Simulation summary

With HSE12s, we obtain for Sc3Se2S [Immm] (+2% uniaxial strain along [001]) a wavenumber of the lowest-lying optical phonon at the Brillouin zone centre (negative if imaginary) of 97.20 cm-1.
Calculations on the Mg-Sc-Pt-Au compound MgScPtAu [F-43m] with DFT (LDA) (remark: without LO-TO splitting) yield a maximum zone-center phonon frequency (no LO-TO splitting) of 278 cm-1.
With MS-PBEl, we obtain for Ta3In [Pm-3n] a calculated E_gap of 0.00 eV.
With HSE03, we obtain for the Cu-Zn-Al compound Cu3Zn2Al [Cmmm] a density of states N(E) averaged over approximately EF ± 0.2 eV of 0.163 states/eV per atom.
Calculations on the Fe-Pt compound FePt5 [Cmmm] with BLYP+SOC yield a magnetic moment per atom of 0.73 Bohr magnetons per atom.
With DFT-HSE06, we obtain for ordered Rb0.5Na1.5Te [P-3m1] (on the lattice of RbAg3Te2) a calculated smallest direct gap of 1.795 eV.
Calculations on Na2HgSiS4 [I-42m] (-3% uniaxial strain along [110]) with DFT-HSE06 yield a wavenumber of the lowest-lying optical phonon at the Brillouin zone centre (negative if imaginary) of 44.74 cm-1.
With PET-MAD-S 1.6 (machine-learned potential), we obtain for La3SbBiAs [C2/c] an average volume per atom of 33.6 A^3/atom.
With DFT-r2SCAN, we obtain for SrCuAgSnSSe3 [P1] a harmonic mean of the directional hole effective masses of 0.747 mₑ.
Calculations on In3AlP2Sb2 [Cmm2] with PET-OMAD-S (machine-learned potential) yield an E_f of -0.14 eV per atom.
With optB88-vdW, we obtain for ordered Sn0.25Ge0.75S2 [C2/m] an average volume per atom of 21.1 A^3/atom.
Calculations on AlNbO4 [Pnc2] with r2SCAN+D3(BJ)-ATM (remark: without LO-TO splitting) yield a maximum zone-center phonon frequency (no LO-TO splitting) of 888 cm-1.